Computed values

Calculations on amorphous ZnO–MgO–WO₃–Ga₂O₃ (59.1 mol% ZnO, 29 mol% MgO, 8.3 mol% WO₃, 3.6 mol% Ga₂O₃) with r2SCAN meta-GGA (remark: a learned potential made the glass) yield a static dielectric constant of 13.611.